DFT results

We ran PBEsol on a neutral N vacancy (site 1 of 3) in Ga2NP in P3m1 (36-atom cell) and found that its mean outward NN displacement Δr around the defect is 0.044 Å and its maximum displacement of a host atom from its unrelaxed position is 0.306 Å.
When Se_{Cl}^{0} in orthorhombic Al2Se2ClBr in Pmm2 (biaxially strained by -1.2% in the (001) plane (ordered-cell indices), supercell of 24 atoms) is calculated with PBE+D3(BJ), the mean outward NN displacement Δr around the defect is -0.118 Å and the maximum displacement of a host atom from its unrelaxed position is 0.126 Å.
We ran PBEsol on Vac_{Nb}^{0} in hexagonal NbMo2CN2 in P-6m2 (calculated in a cell of 24 atoms) and found that its mean outward NN displacement Δr around the defect is 0.061 Å and its maximum displacement of a host atom from its unrelaxed position is 0.064 Å.
When Vac_{In}^{0} in Zr2InC MAX phase (calculated in a cell of 32 atoms) is calculated with r2SCAN, the mean outward NN displacement Δr around the defect is 0.001 Å and the maximum displacement of a host atom from its unrelaxed position is 0.031 Å.